According to HSE, BS [P-3m1] has a V/N of 16.2 A^3/atom.